TiV₇O₁₆ (P1) by BEEF-vdW (remark: doubtful: it includes the strain energy of another functional's geometry) => ΔE_mix vs. Pbca TiO₂ and Pbca VO₂ 7.558 meV per atom
Ti5V3O16 (P1) by BEEF-vdW (remark: doubtful: it includes the strain energy of another functional's geometry) => ΔE_mix vs. Pbca TiO₂ and Pbca VO₂ 15.20 meV per atom